Computed values

crystal, symmetry, method, V/N [Å3/atom]
trigonal Sn3Pt2S8Se2, P3m1, optPBE-vdW, 23.1